First-principles data

[PET-OMat-S (machine-learned potential)] ScGa5N6 in Cm: energy of formation = -0.68 eV per atom
[DFT-PBEsol] Hg5SSe4 in R3m, -2% uniaxial strain along [0001]: volume = 28.1 Å³ per atom
[DFT-PBE] NbV3Li2O8 in R-3m: energy of formation = -2.38 eV per atom
[DFT-PBEsol] MgNiTi2O6 in R3, at 7.5 GPa: lattice constant a = 4.969 Å, lattice constant c = 13.52 Å, density = 4.736 g/cm³, mean distance to the nearest neighbour = 1.885 Å, shortest distance from Ti to its first shell of neighbours = 1.855 Å, longest distance from Ti to its first shell of neighbours = 2.075 Å
[revPBE] Ni3Al in P63/mmc: net moment = 0.13 μB per atom [measured: Ni3Al (L12, Pm-3m): saturation moment per atom = 0.0575 μB]
[PW91] lutetium nickel borocarbide in I4/mmm: density of states within about 0.2 eV of the Fermi level = 0.496 states/eV per atom
[DFT (LDA)] CdI2-type FeBr2 in P-3m1, -1% uniaxial strain along [11-20]: density of states within about 0.2 eV of the Fermi level = 0.837 states/eV per atom, mean Fermi velocity = 1.268 10⁵ m/s, spin polarisation near the Fermi level = -99.97 %, largest spin moment on one atom = 3.470 μB, energy relative to the unstrained cell = 0.415 meV/atom, uniaxial stress, positive in tension = -0.700 GPa [measured: unstrained FeBr2 (CdI2 type, P-3m1): ordered moment = 4.4 μB (for Fe, extrapolated to 0 K)]
[mBJ] SnCSi2O8 in C2, ε_biax = +3% in the (010) plane: calculated smallest direct gap = 4.736 eV